formula  space group  functional  result  measured
chromium(IV) oxide (CrO2)  Pbcn  r2SCAN+U  density 4.96 g/cm³; states at Fermi level 0.211 per eV per atom  CrO2 (rutile, P42/mnm): density = 4.83 g/cm³
Ni3 S2 Th2  Cmcm  r2SCAN  density 8.89 g/cm³; energy above competing phases 258 meV/atom; cohesive energy 5.54 eV/atom; states at Fermi level 0.48 per eV per atom  -
As2 Ca1 Ga2  R-3m  r2SCAN  density 4.77 g/cm³; energy above competing phases -25 meV/atom; cohesive energy 3.48 eV/atom  As2 Ca1 Ga2 (trigonal): density = 4.793 g/cm³ (200 K, calculated from X-ray cell)
lithium tetrahydridoberyllate (Li2BeH4)  R-3  r2SCAN  density 0.47 g/cm³; cohesive energy 2.63 eV/atom  -
RbKSe  Pnma  r2SCAN+rVV10  density 3.21 g/cm³; energy above competing phases -23 meV/atom; cohesive energy 2.79 eV/atom  -
As2 S1 Se2  Cm  vdW-DF3-opt2  density 4.66 g/cm³; energy above competing phases 44 meV/atom  -
Cl6 Cs2 V1  I4/mmm  r2SCAN+rVV10  density 3.41 g/cm³; energy above competing phases -64 meV/atom; cohesive energy 3.58 eV/atom  -
Sn2P2S6  P-1  r2SCAN+rVV10  density 3.28 g/cm³; cohesive energy 3.66 eV/atom  Sn2P2S6 (Pc): density = 3.54 g/cm³ (298 K)
Cs2LiVF6  P-3m1  r2SCAN+U  density 4.22 g/cm³; energy above competing phases 14 meV/atom  -
AgHgGaSe3  C2221  r2SCAN  density 6.55 g/cm³; energy above competing phases 3 meV/atom; cohesive energy 2.73 eV/atom  -
UCuSn  P63/mmc  r2SCAN  density 10.24 g/cm³; energy above competing phases 3 meV/atom; cohesive energy 4.41 eV/atom; states at Fermi level 0.35 per eV per atom  -
Hf2 S6 Sn1  P-31m  PBE  density 4.51 g/cm³; energy above competing phases 55 meV/atom; cohesive energy 4.94 eV/atom  -
S4 Sn1 Sr2  Pbam  r2SCAN  density 3.95 g/cm³; cohesive energy 4.26 eV/atom  S4 Sn1 Sr2 (orthorhombic): density = 3.66 g/cm³ (alternative orthorhombic cell, X-ray density)
Ca1 Er6 Ir2 Po2  Imm2  r2SCAN  density 10.18 g/cm³; energy above competing phases 74 meV/atom; states at Fermi level 0.63 per eV per atom  -
BaSrPI  R-3m  r2SCAN  density 4.21 g/cm³; energy above competing phases 8 meV/atom; cohesive energy 3.81 eV/atom  -
Al3 Co1 Li6  P4/mmm  PBE  density 1.86 g/cm³; energy above competing phases 46 meV/atom; cohesive energy 2.67 eV/atom; states at Fermi level 0.44 per eV per atom  -
C1 Co3 Sc1  P6_3/mmc  r2SCAN  density 6.96 g/cm³; energy above competing phases 185 meV/atom; cohesive energy 5.23 eV/atom; states at Fermi level 0.30 per eV per atom  -
Cl4 Cs2 I2 Pd1  I4/mmm  r2SCAN+rVV10  density 4.43 g/cm³; energy above competing phases -28 meV/atom; cohesive energy 2.94 eV/atom  -
Cu1 K3 O3  P6_3/m  r2SCAN  density 2.75 g/cm³; energy above competing phases 62 meV/atom; cohesive energy 3.31 eV/atom  -
F4 Mo1 Tl1  I4_1md  r2SCAN+U  density 5.86 g/cm³; energy above competing phases 119 meV/atom  -
GdNbO4  I41/a  r2SCAN+rVV10  density 6.88 g/cm³; energy above competing phases -113 meV/atom; cohesive energy 7.21 eV/atom  -
Gd1 Ni1 Pb1  P-62m  r2SCAN  density 11.07 g/cm³; energy above competing phases 13 meV/atom; cohesive energy 4.28 eV/atom; states at Fermi level 0.39 per eV per atom  -
Al3 Te5 Tl1  P2_1  r2SCAN+rVV10  density 5.11 g/cm³; cohesive energy 3.39 eV/atom  -
Al2 Ni2 Si2 Y3  Amm2  r2SCAN  density 5.02 g/cm³; cohesive energy 4.98 eV/atom; states at Fermi level 0.32 per eV per atom  -